Calculated properties

crystal & symmetry & functional & net magnetization [Bohr magnetons per atom] \\
\hline
tetragonal Au3AgY2Lu2 & P-4m2, tetragonal & r2SCAN & 0.00 \\